DFT results

BaSbSe2I (space group Pnma) by r²SCAN+rVV10 -> B_0 30 GPa
PdAgH2 (space group R-3m), NSP calculation by DFT-r2SCAN -> B_0 122 GPa
TaRu3C (space group Pm-3m) by DFT-PBEsol -> B_0 320 GPa
Ba2CdPtO4 (space group P4/mmm) by DFT-r2SCAN -> B_0 105 GPa
PdAu2O4 (space group I41/a) by DFT-r2SCAN -> B_0 146 GPa
NbNi4Ga3 (space group Im-3m) by DFT-r2SCAN -> B_0 183 GPa
Tl4Sn2SiO3(PO4)2 (space group P21) by r²SCAN+rVV10 -> B_0 24 GPa
Ca3UO6 (space group P21/c) by DFT-r2SCAN -> B_0 113 GPa
ErB2C2 (space group P4/mbm) by DFT-r2SCAN -> B_0 193 GPa
NaAlSiO4 (space group I-4) by DFT-r2SCAN -> B_0 62 GPa; vs experimental value: NaAlSiO4 (calcium ferrite type, Pnma): bulk modulus 185 GPa (polycrystal, third-order Birch-Murnaghan fit, K' refined, diamond anvil cell XRD)
PbHfO4 (space group Pca21) by DFT-r2SCAN -> B_0 158 GPa
PdF2-type MgF2 by DFT-r2SCAN -> B_0 116 GPa; vs experimental value: bulk modulus 123 GPa (PdF2 type)
GeF3 (space group P21/c) by DFT-r2SCAN -> B_0 17 GPa
Ni4BeB4 (space group Immm) by DFT-r2SCAN -> B_0 239 GPa
LuSeF (space group P4/nmm) by DFT-r2SCAN -> B_0 104 GPa
Mg3TiN3F (space group R3m) by DFT-r2SCAN -> B_0 147 GPa